DFT results

- amorphous 68ZnO-20SnO2-12HfO2 (mol%): r2SCAN (remark: a learned potential made the glass) static k value 15.7